DFT results

When the ligand transfer F* + CCl4 → Cl* + CFCl3, which hands Cl to a top Al atom (originally bonded to 5 F) on fivefold-coordinated site on the α-AlF3 (01-12) surface (1.92 nm² surface cell) is calculated with r2SCAN+rVV10 (remark: the ligand ends on another atom), the Cl-Al separation in the product between the intended bonding partners is 3.82 angstrom.